We ran rev-vdW-DF2 on Nb₄Se₃Te₅ (P3m1) and found that its calculated energy gap is 0.00 eV.